[PBEsol] tetragonal Li2PtH4 (I4/mmm), Ag-for-Pt substitution (Ag_Pt), on 1 of 4 sublattice sites: substitution energy = 2.8 eV
[PET-OMat-S (machine-learned potential)] rhombohedral ordered MgGe0.5Si0.5O3 (R3), Al-for-Si substitution (Al_Si), on 1 of 4 sublattice sites: substitution energy = 0.7 eV
[PBE] trigonal TaNbN (P31m), C-for-N substitution (C_N) (site 2 of 2), on 1 of 9 sublattice sites: substitution energy = 1.0 eV
[PBE] orthorhombic La-123 (Ba2LaCu3O7) (Pmmm), N-for-O substitution (N_O) (site 4 of 4), on 1 of 14 sublattice sites: substitution energy = 4.2 eV
[PBEsol] tetragonal cadmium indate (CdIn2O4) (I41/amd), N-for-O substitution (N_O), on 1 of 16 sublattice sites (remark: doubtful): substitution energy = 4.8 eV
[SevenNet-0 (machine-learned potential)] hexagonal ordered W0.5Mo0.5Se2 (P-6m2), Ta-for-W substitution (Ta_W), on 1 of 4 sublattice sites (remark: doubtful: it includes the strain energy of another functional's geometry): substitution energy = -0.6 eV
[SevenNet-0 (machine-learned potential)] tetragonal AgCuIn4 (I422), Mg-for-Ag substitution (Mg_Ag), on 1 of 4 sublattice sites: substitution energy = 0.0 eV
[PBE+D3(BJ)] tetragonal ordered Cd0.5Hg0.5BrI (P-4m2), Se-for-I substitution (Se_I), on 1 of 8 sublattice sites: substitution energy = 1.9 eV
[PBE] monoclinic In3Ga3P2As4 (P2), C-for-P substitution (C_P), on 1 of 4 sublattice sites: substitution energy = 3.0 eV
[SevenNet-0 (machine-learned potential)] monoclinic titanium orthosilicate (TiSiO4) (C2), Ta-for-Ti substitution (Ta_Ti), on 1 of 6 sublattice sites: substitution energy = 1.2 eV
[PBEsol] B1 yttrium antimonide, La-for-Y substitution (La_Y), on 1 of 16 sublattice sites: substitution energy = 0.0 eV
[PBEsol] monoclinic W3Ge2Si4 (C2/m), Sb-for-Si substitution (Sb_Si) (next to 2 Ge, 3 Si and 5 W), on 1 of 12 sublattice sites (remark: doubtful: it includes the strain energy of another functional's geometry): substitution energy = 2.7 eV
[SevenNet-l3i5 (machine-learned potential)] rhombohedral LuGaAl2O6 (R3), Cd-for-Ga substitution (Cd_Ga), on 1 of 4 sublattice sites: substitution energy = 2.9 eV
[MACE-MPA-0 (machine-learned potential)] hexagonal molybdenum mononitride (MoN) (P63/mmc), Sb-for-Mo substitution (Sb_Mo) (site 2 of 2), on 1 of 16 sublattice sites: substitution energy = 4.5 eV
[MACE-MPA-0 (machine-learned potential)] hexagonal SrIn2As2 (P63/mmc), P-for-As substitution (P_As), on 1 of 12 sublattice sites: substitution energy = 0.0 eV
[PBEsol] Pb3SnTe4 (P4/mmm), Au substituting for Pb (site 2 of 2), 1 in 12: substitution energy = 1.5 eV
[r2SCAN] rhombohedral MgAl (R-3m), Ge-for-Al substitution (Ge_Al), on 1 of 16 sublattice sites (remark: doubtful: it includes the strain energy of another functional's geometry): substitution energy = -0.1 eV
[PBE] Si2GeSn (P-4m2), Sb substituting for Sn, under +0.75% of biaxial strain in the (001) plane, 1 in 8 (remark: doubtful): substitution energy = 0.6 eV
[SevenNet-0 (machine-learned potential)] orthorhombic MgSn4GeO6 (Pmm2), F-for-O substitution (F_O) (next to 2 Mg), on 1 of 12 sublattice sites (remark: doubtful: it includes the strain energy of another functional's geometry): substitution energy = -1.2 eV
[PET-OMat-S (machine-learned potential)] orthorhombic Ag5PS4Cl2 (Amm2), Si-for-P substitution (Si_P), on 1 of 4 sublattice sites: substitution energy = -1.0 eV
[r2SCAN] tetragonal K3BaSe2Cl (P4/mmm), S-for-Cl substitution (S_Cl), on 1 of 4 sublattice sites: substitution energy = 2.4 eV
[LDA] Al4HfZrC5 (Cm), N substituting for C (site 5 of 5), 1 in 15 (remark: doubtful: it includes the strain energy of another functional's geometry): substitution energy = -2.6 eV
[optB86b-vdW] R8 germanium (R-3), substitutional Si atom (Si_Ge) (site 1 of 2), on 1 of 32 sublattice sites (remark: doubtful: it includes the strain energy of another functional's geometry): substitution energy = 0.3 eV
[r2SCAN] rock-salt TiC (Fm-3m), Sc substituting for Ti, 1 in 16: substitution energy = 1.3 eV